r2SCAN predicts that TlPr(SO4)2 [R-3] has a formation enthalpy of -2.01 eV atom⁻¹.